Computed values

Q: What does r²SCAN+rVV10 give for the reaction Si-N + H2 → Si-H + H-N of one molecule with one Si-N bond in amorphous Si<sub>3</sub>N<sub>4</sub> network (final state of the reaction at one typical site: 1.75 Å bond, attacked Si with 4 N neighbors, leaving N with 3 Si neighbors, angles to the bond 113° and 123°) (remark: a learned potential made the glass; the attacked bond doesn't fully break)?
A: The atoms-in-molecules (AIM) charge on the Si undergoing attack is 3.05 e, the Bader charge on the leaving N atom is -2.04 e, the atoms-in-molecules (AIM) net charge of the molecule's attacking hydrogen is -0.72 e and the AIM charge on the hydrogen atom being transferred is 0.46 e.

Q: What does HSE06 give for a Bi substitutional on Al in alpha-Al2O3 (energetically preferred configuration in each charge state) (remark: the supercell may bias an open shell's anisotropy; not checked against measurements)?
A: The Fermi level above E<sub>V</sub> at which the stable charge state changes between +2 and +1, for a hydrostatic volume change of -1.5% is 2.566 eV, the Fermi level above E<sub>V</sub> at which the stable charge state changes between +2 and +1, for a hydrostatic volume change of +1.5% is 2.508 eV, the Fermi level above E<sub>V</sub> at which the stable charge state changes between +2 and +1, with -2% biaxial strain in the (001) plane is 2.661 eV, the Fermi level above E<sub>V</sub> at which the stable charge state changes between +2 and +1, with +2% biaxial strain in the (001) plane is 2.215 eV, the defect level E(+2/+1) − E<sub>v</sub>, uniaxially stressed along [100] to -1% strain is 2.556 eV and the defect level E(+2/+1) − E<sub>v</sub>, uniaxially stressed along [100] to +1% strain is 2.479 eV.

Task: estimate the B2GP-PLYP-D3(BJ)//ωB97X-D3(BJ) result for the gas-phase dissociative electron attachment e⁻ + BBr3(PMe3) → BBr3⁻ + PMe3 (remark: not checked against measurements).
Answer: thermochemical reaction threshold ΔE(0 K) 0.77 eV

Q: What does r²SCAN give for interstitial K in C [Fd-3m] (remark: this charge state isn't settled)?
A: The QTAIM charge of the K atom with the defect in the -1 charge state is 0.48 e and the QTAIM charge of the K atom with the defect in the -2 charge state is 0.48 e.

Q: What does DD-RSH-CAM give for Zr<sub>Ta</sub> in B-tantalum pentoxide (remark: a charge may not be stable; this method missed its lab check on levels)?
A: The FWHM at 300 K of the luminescence from electron capture by a centre of charge 0 is 0.82 eV.

Q: What does collision theory for hard spheres 5 Å across give for the insertion reaction MoF<sub>5</sub> + SiH<sub>2</sub> → Mo(SiH<sub>2</sub>F)F<sub>4</sub> in the gas phase (remark: not checked against measurements; no saddle was found, and the real rate may be far lower; one step's saddle wasn't found in DFT; may be far slower at low pressure)?
A: The upper limit to log₁₀ k at 100 °C (high-pressure limit, k in cm³ molecule⁻¹ s⁻¹) is -9.4, the upper limit to log₁₀ k at 200 °C (high-pressure limit, k in cm³ molecule⁻¹ s⁻¹) is -9.3, the upper limit to log₁₀ k at 300 °C (high-pressure limit, k in cm³ molecule⁻¹ s⁻¹) is -9.3 and the upper limit to log₁₀ k at 400 °C (high-pressure limit, k in cm³ molecule⁻¹ s⁻¹) is -9.2.

Task: estimate the r²SCAN result for Cl<sub>C</sub>-V<sub>C</sub> in 4H-silicon carbide (both defect sites at hexagonal (h) C positions, net magnetization 0 μB in charge state +1 and 1 μB in charge state 0) (remark: such energies were too low in their lab check).
Answer: E<sub>em</sub>^vert (e⁻ capture, initial q = +1) 0.09 eV, Franck-Condon photoionization energy for electron release from charge 0 1.24 eV, vertical luminescence energy for valence-band hole capture, initial defect charge 0 1.36 eV and vertical photoionization energy for hole emission from charge state +1 2.52 eV

Q: What does r²SCAN+rVV10 give for polar orthorhombic (Pca21) Hf<sub>0.5</sub>Zr<sub>0.5</sub>O<sub>2</sub> with Ba on 3.12% of the cation sites and compensating vacancies on 1.56% of the O sites (fully relaxed, single Zr<sub>16</sub>Hf<sub>15</sub>BaO<sub>63</sub> SQS) (remark: not checked against measurements)?
A: The mean optical dielectric constant is 4.88.

Task: estimate the PBEsol result for the asymmetric 42° (0 0 -1)/(0 2 -3) bicrystal boundary in TiSi (FeB prototype) (remark: not checked against measurements).
Answer: grain boundary energy 1.52 J/m²

Task: estimate the rev-vdW-DF2//r²SCAN+rVV10 result for a neutral Ca atom on Ga's site in unpassivated clean GaN(10-10) surface (1.32 nm² surface cell) (remark: r2SCAN+rVV10 missed its lab check; includes a rearrangement of the surface).
Answer: segregation energy from the sixth atomic layer to the top atomic layer, negative if favourable -2.48 eV

Task: estimate the a collision-limit estimate on PBE0-D3(BJ) result for the gas-phase reaction Co(CO)2(NO)(N2) → Co(CO)2(NO) + N2 (remark: not checked against measurements; the functionals disagree widely).
Answer: maximum possible log10 k∞ at 200 °C, k∞ in s⁻¹ 11.1, maximum possible log10 k∞ at 300 °C, k∞ in s⁻¹ 12.2 and maximum possible log10 k∞ at 400 °C, k∞ in s⁻¹ 13.0

Q: What does rev-vdW-DF2 give for the sublimation Al2(dmae)2Cl4(s) → Al2(dmae)2Cl4(g) (hypothetical molecular crystal isostructural with its gallium counterpart, space group P21/c, 2 formula units per primitive cell) (remark: this method missed its lab check on differences between like compounds; this functional's sublimation energies depend on the pseudopotentials)?
A: The energy of sublimation in the static-lattice approximation is 151.0 kJ mol⁻¹, the sublimation enthalpy ΔH<sub>sub</sub> at 298 K is 146.2 kJ mol⁻¹, the ΔE (crystal → unrelaxed gas-phase molecules) is 158.2 kJ mol⁻¹ and the ΔE<sub>relax</sub> (isolated molecule, crystal geometry → optimized geometry) is -7.1 kJ mol⁻¹.

Q: What does ωB97M-V/SMD//B3LYP-D4 give for Si-N bond breaking by HF(aq) in SiCN modeled as a Si(NH<sub>2</sub>)<sub>3</sub>-NHCH<sub>3</sub> cluster (3 additional explicit water molecules, 1 M etchant, associative mechanism) (remark: this method missed its lab check; ωB97M-V's Si-N barriers are far below those from measured etch rates)?
A: The gas-phase electronic term ΔE‡_gas of the Gibbs energy of activation at 25 °C is -24.3 kJ mol⁻¹, the implicit solvation contribution to the free energy barrier at 25 °C is 55.2 kJ mol⁻¹, the zero-point component ΔE<sub>ZPE</sub> of the Gibbs activation energy at 25 °C is -6.9 kJ mol⁻¹, the thermal enthalpy component of the free energy barrier at 25 °C is 0.2 kJ mol⁻¹ and the −TΔ‡S (25 °C) is -1.3 kJ mol⁻¹.

Task: estimate the PBEsol on rescaled r²SCAN geometries result for an isolated 1.15 nm thick (111) slab of tantalum [Im-3m] ([10-1] transport, 12 ML slab, 300 K) (remark: not checked against measurements; functionals differ widely on its moments).
Answer: Sharvin conductance per unit width 9.13 G₀/nm, ballistic Landauer conductance per cross-sectional area G/A 0.622 ×10¹⁵ S/m², area-normalized ballistic conductance relative to bulk 0.347 and conductivity relative to bulk at the same constant relaxation time 0.117

Q: What does harmonic transition-state theory on rev-vdW-DF2 give for the reaction Ti(CH3CH(CH3)O)N* → TiN* + CH3CH(CH3)O* on N/Ti-terminated TiN(100) (remark: this method missed its lab check on barriers)?
A: The base-10 logarithm of the forward reaction rate constant in s⁻¹ at 200 °C is -4.2, the base-10 logarithm of the forward reaction rate constant in s⁻¹ at 300 °C is -1.3, the base-10 logarithm of the forward reaction rate constant in s⁻¹ at 400 °C is 0.8 and the log10 of the reverse rate constant in s⁻¹ at 300 °C, per site at unit coverages is 8.4.

Task: estimate the r²SCAN result for an O atom (bonded to 3 Ga; 2.39 Å from the defect) at an O vacancy holding one H (charge +1; as H on metal; the missing O was bonded to 4 Ga; nearest metals Ga at 1.8 Å, Ga at 2.1 Å, Ga at 2.2 Å, Ga at 2.3 Å and Ga at 3.4 Å) in amorphous Ga2O3 (remark: not checked against measurements; a learned potential made the glass; without the cell's charged background, about 0.2 eV higher per unit of positive charge; with the core hole its sign may differ).
Answer: initial-state contribution to the O 1s binding energy shift from the average over O atoms in the defect-free film 0.92 eV and O 1s binding energy shift in the initial-state approximation, relative to the same atom without the defect 0.60 eV

Task: estimate the ωB97M-V//ωB97X-D3(BJ) result for gaseous AlCl(NEt2) (name: chloro(diethylamido)aluminium).
Answer: Al 3s component of the MO hosting the attached electron after geometry relaxation of the anion 49 %, Al 3p component of the MO hosting the attached electron after geometry relaxation of the anion 28 %, Cl 3p component of the MO hosting the attached electron after geometry relaxation of the anion 9 %, fraction of the relaxed anion's excess-electron orbital outside the occupied free-atom shells 5 % and √⟨r²⟩ of the excess-electron orbital at the anion's equilibrium structure 2.0 Å

Task: estimate the r²SCAN result for an O atom (of a hydroxyl; neighbours Zn at 2.20 Å (which has 6 O), In at 2.22 Å (5 O), Zn at 2.30 Å (4 O), In at 2.53 Å (5 O); H at 0.984 Å; 0.98 Å from the defect) at interstitial H (charge -1; as a hydroxyl; nearest metals Zn at 2.2 Å, Zn at 2.7 Å, In at 2.7 Å, Zn at 2.7 Å and Zn at 2.8 Å) in amorphous phase of In-Ga-Zn-O with 1:1:4 cation stoichiometry (remark: not checked against measurements; a learned potential made the glass; it may ionize in a larger cell; metals trap two of the electrons, and in HSE06 such forms are almost never as stable as charge +1; without the cell's charged background, about 0.2 eV higher per unit of positive charge; with the core hole its sign may differ).
Answer: initial-state contribution to the O 1s binding energy shift from the average over O atoms in the defect-free film 0.37 eV and O 1s binding energy shift in the initial-state approximation, relative to the same atom without the defect 0.31 eV

Q: What does r²SCAN give for Si<sub>Al</sub>-N<sub>i</sub> in wurtzite aluminum nitride (ground-state configuration in each charge state) (remark: the pair may not be bound; not checked against measurements)?
A: The transition level ε(2+/+) measured from the VBM is 0.79 eV, the pressure derivative of the (+2/+1) level position above the valence-band maximum is -13 meV/GPa and the shift per unit pressure of the (+2/+1) trap depth measured from the conduction band edge, E<sub>C</sub> − E<sub>T</sub> is 55 meV/GPa.

Q: What does ωB97M-V/SMD//B3LYP-D4 with no outer waters give for aqueous [Au(NH2OH)(H2O)]⁺ (linear, singlet, ligand bound by 1 amine N, protonated at O on N; ligand, in any protonation state: hydroxylamine)?
A: The ε<sub>HOMO</sub> is -10.120 eV, the E<sub>LUMO</sub> (possibly a diffuse state) is 0.639 eV, the gas-to-solution transfer energy (continuum solvent model) is -295.7 kJ mol⁻¹ and the electric dipole moment with respect to the center of mass is 4.49 D.

Task: estimate the BEEF-vdW on rescaled rev-vdW-DF2 geometries result for Hf substituting for one Ti atom at a depth of 4.5 Å in Ti(0001) (remark: the same calculation in rev-vdW-DF2 missed its lab check on pure metals; magnetic, but relaxed without spin).
Answer: substitution energy E<sub>sub</sub> (Hf on the Ti site, elemental solid reference states) 0.14 eV

Task: estimate the PBEsol result for the P21/c monoclinic phase of HfO<sub>2</sub> with La dopants on 9.38% of cation sites and P co-dopants on 9.38% (fully relaxed, single Hf<sub>26</sub>La<sub>3</sub>P<sub>3</sub>O<sub>64</sub> SQS) (remark: not checked against measurements).
Answer: theoretical E<sub>g</sub> (counting any defect levels) 3.9 eV

Q: What does r²SCAN give for a free-standing [0001] NW (diameter 0.59 nm) of molybdenum phosphide [P-6m2] (6-atom Mo<sub>3</sub>P<sub>3</sub> repeat unit)?
A: The fractional coordination loss 1 − ⟨Z⟩/Z<sub>bulk</sub> of the ideal cut (neighbors within 2.94 Å) is 33 % and the fraction of atoms with CN < CN_bulk in the ideal bulk-truncated structure is 100 %.

Q: What does LAK on r²SCAN geometries give for an O atom (neighbours Ga at 1.85 Å (which has 4 O), Ga at 1.85 Å (4 O), In at 2.13 Å (4 O); 2.86 Å from the defect) at an O vacancy (charge +1; the missing O was bonded to 1 In and 2 Ga; nearest metals Ga at 1.8 Å, In at 2.0 Å, Ga at 2.5 Å, Ga at 3.4 Å and Ga at 3.5 Å) in a-In-Ga-O (cation ratio In:Ga = 1:5) (remark: not checked against measurements; a learned potential made the glass)?
A: The isotropic component of the ¹⁷O hyperfine tensor is -85.0 MHz, the smallest-magnitude principal component of the oxygen-17 hyperfine interaction is -74.0 MHz, the oxygen-17 principal hyperfine parameter A of intermediate magnitude is -75.0 MHz and the largest-magnitude principal component of the oxygen-17 hyperfine interaction is -107 MHz.